Simulation summary

According to MACE-MPA-0 (machine-learned potential), Al₃AgFe₂ [P4/mmm, no. 123] has a K_0 of 133 GPa.
At the TASK level, AlGa₅N₅As [P3, no. 143] shows an optical transition energy (median) of 7.671 eV.
According to TM, a neutral Zn vacancy (site 5 of 6) in ScNi2Zn10 [P-1] (26-atom cell, from the pure elements) (remark: doubtful: it includes the strain energy of another functional's geometry) has an E_form of 1.57 eV.
At the hybrid DFT (HSE06) level, Cd₂Ag₃LiGe₂Se₆Te₂ [P1, no. 1] shows a theoretical band gap E_g of 0.95 eV.
At the DFT (r2SCAN) level, Pt substituting for Co (4-fold site) in Co₆FeP₄ [P6̄m2, no. 187] (site fraction 1/18) (remark: not the ground state; doubtful: the cells may be in different spin or electronic states, so their differences needn't come from the stated change) shows a density of electronic states g(E) within roughly 0.4 eV on either side of the Fermi level of 0.505 states/eV per atom, a spin polarization near E_F of -28.56 %, a total magnetization of the cell of 11.01 Bohr magnetons and a largest atomic spin magnetic moment of 3.030 Bohr magnetons.
At the r2SCAN+rVV10 level, Au substituting for Cr in TaCr2 [Fd-3m] (1 in 16) shows a density of electronic states g(E) within roughly 0.4 eV on either side of the Fermi level of 0.915 states/eV per atom.
According to hybrid DFT (HSE06), HfSeTe [F4̄3m, no. 216] has a theoretical E_g^dir of 0.306 eV.
At the DFT (LDA) level, the ZnHgMgS₃(010) surface [Imm2, no. 44] (t_film = 4.0 Å) (remark: doubtful: it includes the strain energy of another functional's geometry) shows a γ_surf of 0.53 J m-2.
According to DFT (PBEsol), Rb2Na2Pb4Sb3As [Cm] has an isotropic aggregate V_S of 1.345 km/s and a Debye temperature (elastic) of 137.0 K.
According to DFT (PBEsol), AlAuTi [F4̄3m, no. 216] has a cell volume per atom of 18.4 Å³/atom.
At the DFT (PBEsol) level, Pd2PtAl [P4/mmm] shows an isotropic aggregate V_S of 2.415 km/s and a Debye temperature (elastic) of 332.6 K.
According to SevenNet-l3i5+D3(BJ) (machine-learned potential), the neutral Li self-interstitial in LiOH [P4/nmm, no. 129] (supercell size: 48 atoms, reference: pure elements) has an E_form of -0.58 eV.